Simulation summary

Formula & System & Method & Remark & Result \\
\hline
rutile cell of 8 TiO2 formula units with 2 Ti replaced with Y and 1 O atom removed & (101) layer lattice-matched by strain to RuO2, lowest in energy of the arrangements tried, space group P1, parent rutile cell axes, single domain under constant strain at 0 K & LDA & the same calculation in r2SCAN+rVV10 missed its lab check; the rutile cell is partly reconstructed; the cell is polar, so this may be a frozen ferroelectric's response; undoped rutile TiO2 comes out much too soft & mean static dielectric constant ε0 37.6; total (electronic + ionic) out-of-plane dielectric constant 44.0; static dielectric tensor component εaa 31.9; b-axis static dielectric constant 29.1; c-axis static dielectric constant 51.8 \\
La,Al-codoped t-HfO2 (P42/nmc) with 6.25% La and 6.25% Al on the cation sublattice and 3.12% of O sites vacant for charge compensation & zero pressure, one Hf28La2Al2O62 SQS & LDA & the same calculation in r2SCAN+rVV10 missed its lab check; the tetragonal cell is distorted, and is tetragonal only on average & average clamped static dielectric constant 25.1; smallest principal value of εr^S (static) 22.4; middle principal static relative permittivity at fixed strain 25.8; highest principal component of the static clamped-strain permittivity 27.0 \\
polar orthorhombic (Pca21) ZrO2 & (101) film at -2% biaxial strain & r²SCAN+rVV10 & not checked against measurements & average clamped static dielectric constant 23.8; static dielectric constant normal to the film at fixed strain 24.8; mean electronic dielectric constant 5.07; static relative permittivity εr along the long axis a at constant strain 20.8; static dielectric tensor component ε22 at constant strain 24.2; polar-axis (c) static dielectric constant, strain-clamped 26.5 \\
monoclinic (P21/c) ZrO2 with Sm on 18.8% of the cation sites and compensating vacancies on 4.69% of the O sites & stress-free, one quasi-random Zr26Sm6O61 cell & LDA & - & average clamped static dielectric constant 19.0; smallest principal value of εr^S (static) 16.8; middle principal static relative permittivity at fixed strain 19.5; highest principal component of the static clamped-strain permittivity 20.7 \\
polar orthorhombic (Pca2_1) HfO2, Al on 6.25% of cation sites, Si on 3.12% of cation sites, compensating O vacancies on 1.56% of O sites & zero pressure, one Hf29Al2SiO63 SQS & r2SCAN & - & average clamped static dielectric constant 26.4; static relative permittivity εr along the long axis a at constant strain 19.0; static dielectric tensor component ε22 at constant strain 26.6; polar-axis (c) static dielectric constant, strain-clamped 33.5 \\
monoclinic (P21/c) Hf0.5Zr0.5O2 with Gd on 3.12% of the cation sites and Ta on 3.12% of the cation sites & stress-free, one quasi-random Hf15Zr15GdTaO64 cell & LDA & - & average clamped static dielectric constant 18.7; smallest principal value of εr^S (static) 15.2; middle principal static relative permittivity at fixed strain 19.5; highest principal component of the static clamped-strain permittivity 21.5 \\
tetragonal (P42/nmc) HfO2 with La on 6.25% of the cation sites and Nb on 6.25% of the cation sites & clamped to the polar phase's (001) plane at -2% biaxial strain, in its own lowest orientation, one quasi-random Hf28La2Nb2O64 cell & PBEsol & the same calculation in r2SCAN+rVV10 missed its lab check; the tetragonal cell is distorted, and is tetragonal only on average & average clamped static dielectric constant 31.4; out-of-plane static permittivity at constant strain, with the four-fold axis perpendicular to the film 20.2; smallest principal value of εr^S (static) 20.0; middle principal static relative permittivity at fixed strain 34.1; highest principal component of the static clamped-strain permittivity 40.1 \\
polar orthorhombic (Pca2_1) ZrO2, La on 6.25% of cation sites, Ti on 3.12% of cation sites, compensating O vacancies on 1.56% of O sites & zero pressure, one Zr29La2TiO63 SQS & r²SCAN+rVV10 & - & average clamped static dielectric constant 27.5; static relative permittivity εr along the long axis a at constant strain 23.0; static dielectric tensor component ε22 at constant strain 28.6; polar-axis (c) static dielectric constant, strain-clamped 30.8 \\
P21/c monoclinic phase of HfO2 with Ga dopants on 9.38% of cation sites and P co-dopants on 9.38% & zero pressure, one Hf26Ga3P3O64 SQS & PBEsol & - & average clamped static dielectric constant 17.8; smallest principal value of εr^S (static) 15.4; middle principal static relative permittivity at fixed strain 17.1; highest principal component of the static clamped-strain permittivity 21.0 \\
polar orthorhombic (Pca21) HfO2 with Be on 3.12% of the cation sites and compensating vacancies on 1.56% of the O sites & zero pressure, one Hf31BeO63 SQS & r2SCAN & - & average clamped static dielectric constant 21.7; static relative permittivity εr along the long axis a at constant strain 18.9; static dielectric tensor component ε22 at constant strain 23.5; polar-axis (c) static dielectric constant, strain-clamped 22.6 \\
monoclinic P21/c Hf0.5Zr0.5O2 with 6.25% cation-site Ga doping and 1.56% of O sites vacant for charge compensation & epitaxial constraint: polar phase (111), biaxial strain +3%, orientation of lowest energy for this phase, 1 SQS, Hf15Zr15Ga2O63 & r2SCAN & not checked against measurements & average clamped static dielectric constant 21.2; static κ normal to the film at fixed strain, with the long axis about 55° and the 2-fold axis about 55° off the film normal and the normal in the obtuse angle 20.4; mean electronic dielectric constant 4.76; smallest principal value of εr^S (static) 18.0; middle principal static relative permittivity at fixed strain 20.7; highest principal component of the static clamped-strain permittivity 25.1 \\
polar o-HfO2 with 12.5% of the cations replaced by Ti & zero pressure, one Hf28Ti4O64 SQS & r2SCAN & - & average clamped static dielectric constant 27.0; static relative permittivity εr along the long axis a at constant strain 22.4; static dielectric tensor component ε22 at constant strain 29.6; polar-axis (c) static dielectric constant, strain-clamped 29.0 \\